Computed values

We ran DFT (PBE) on SnC5Si2 (Cm) (remark: doubtful: the gap is so narrow that the bands may be crossed or inverted) and found that its computed band-gap energy is 0.09 eV.